| compound | space group | system | functional | remark | result | measured |
|---|---|---|---|---|---|---|
| CdMe2 adsorbed on bare Cu(111) | - | associative (non-dissociative) adsorption at 1.14 nm⁻² | vdW-DF2 | the same calculation in r2SCAN+rVV10 missed its lab check; at best metastable, as a reacted form is lower in r2SCAN+rVV10 | adsorption energy E_ads (negative = exothermic) -0.40 eV | - |
| dissociative electron capture by gaseous MoHF5 to give MoHF4⁻ and atomic fluorine | - | - | CCSD(T)//ωB97X-D3(BJ) | not checked against measurements; a large triples correction | 0 K thermochemical threshold energy 0.14 eV | - |
| low-density a-InGaZnO4 (ρ = 4.75 g/cm³) | - | Ga atom (bonded to 4 O; 3.86 Å from the defect) at interstitial H (charge +1; as a hydroxyl; nearest metals In at 2.8 Å, In at 2.8 Å, Ga at 2.8 Å, In at 2.9 Å and Ga at 2.9 Å) | DFT (r2SCAN) | not checked against measurements; a learned potential made the glass; without the cell's charged background, about 0.2 eV higher per unit of positive charge; with the core hole its sign may differ | Ga 1s binding energy shift in the initial-state approximation, relative to the Ga mean in the pristine film -0.37 eV; Ga 1s binding energy shift without final-state effects, relative to the same atom in the absence of the defect 0.11 eV | - |
| hexagonal La2O3 | P-3m1 | In migration by the vacancy mechanism, path: the lowest for long-range travel within one plane, on La's site, paired with a vacancy of La, charge -3 | hybrid DFT (HSE06) | a rival form or path lies close; not checked against measurements | migration volume (positive if pressure raises the barrier) 2.6 Å^3; biaxial strain sensitivity of the activation energy for migration, (001) plane, tension positive 93 meV/%; minimum strain derivative of the migration barrier over orientations, uniaxial stress along [100] (tensile strain positive) -30 meV/%; upper limit over orientations of the slope of hopping barrier versus tensile strain, uniaxial loading along [100] 91 meV/% | - |
| FeO2⁻(g) → FeO(g) + O⁻(g) | - | - | ωB97M-V//ωB97X-D3(BJ) | not checked against measurements; unsure, as CCSD(T) disagrees; may be wrong, to judge by measurements; a ground state's spin is unsure | E_diss at 0 K 4.94 eV | - |
| amorphous Al2O3 with a surface fluorine density of 7.2 nm⁻² | - | Cl atom (bonded to Ti; Cl-Ti 2.25 Å) of intact adsorbed TiCl4, at a coverage of 0.90/nm² | HSE06 ΔSCF on r2SCAN+rVV10 geometries | its lab check passed, but had no case like this; one small patch, and a learned potential made the glass; the surface is metastable, as it has a lower form; partly dissociated, with a bond stretched by over 18%; a bond of the surface opens | BE(Cl 2p3/2) relative to E_vac of the surface prior to adsorption (single-line experimental calibration) 204.80 eV | - |
| *RuF5 + *B → *RuF4 + *BF on Ru(0001) | - | - | optB88-vdW//rev-vdW-DF2 | the same calculation in rev-vdW-DF2 missed its lab check; further bonds break past the saddle | activation energy E_a (reference: reactants adsorbed separately) 0.67 eV | - |
| greenockite (CdS) | - | indium at the cadmium position | r2SCAN+rVV10 with HSE06 band edges + a hydrogenic model with r2SCAN's band mass | this method missed its lab check | trap level E_t − E_v (+/0) 2.20 eV; donor ionization energy (+/0) 0.03 eV | CdS (P63mc): defect level below the conduction band 27 meV, or 0.027 eV (for In, donor, from fit to carrier concentration versus temperature, temperature-dependent Hall effect), defect level below the conduction band 33.8 meV (for In, donor) |